DFT results

With RPBE ΔSCF on r2SCAN+rVV10 geometries, we obtain for a surface Co atom (bonded to 9 Co, and to Al of the adsorbate; 0.2 Å below the adsorbate-free surface's top heavy atom) beside intact adsorbed AlCl3 on clean Co(0001) surface (θ = 1.19 nm⁻²) (remark: its lab check passed, but had no case like this; its calibration, in a metal, may not carry over; at best metastable, as a reacted form is lower; about the mean of a spin-split line) a BE(Co 2p3/2) relative to the Fermi edge with single-line experimental calibration of 778.20 eV.
Calculations on a Co atom (bonded to 5 C and Co, and to Ge of the surface) of intact adsorbed dicobalt hexacarbonyl tert-butylacetylene on p(2×2) asymmetric-dimer reconstruction of clean Ge(100) (θ = 0.78 nm⁻²) with r2SCAN ΔSCF on r2SCAN+rVV10 geometries (remark: its lab check passed, but had no case like this; partly dissociated, with a bond stretched by over 18%; its calibration, in a metal, may not carry over; less sure for a transition metal in a compound) yield a Co 2p3/2 BE (vs. E$_{vac}$ of the adsorbate-free surface, one-point calibration to experiment) of 785.06 eV.
With r2SCAN ΔSCF on r2SCAN+rVV10 geometries, we obtain for a surface Co atom (bonded to 7 Si, and to O and Ru of the adsorbate; 0.7 Å below the adsorbate-free surface's top heavy atom) beside reacted RuO4 (split into O3Ru (on Co and Si) and O (on Co and Si)) on clean CoSi$_2$(111) surface with Si–Co–Si trilayer termination (θ = 0.91 nm⁻²) (remark: its lab check passed, but had no case like this; its calibration, in a metal, may not carry over; other products may be lower) a BE(Co 2p3/2) relative to the Fermi edge with single-line experimental calibration of 778.08 eV.
Calculations on a Co atom (bonded to 5 C, and to 4 Mo of the surface) of intact adsorbed CoCp2 on clean Mo(110) surface (θ = 0.89 nm⁻²) with PBEsol ΔSCF on r2SCAN+rVV10 geometries (remark: its lab check passed, but had no case like this; partly dissociated, with a bond stretched by over 18%; its calibration, in a metal, may not carry over; less sure for a transition metal in a compound) yield a BE(Co 2p3/2) relative to the Fermi edge with single-line experimental calibration of 778.68 eV.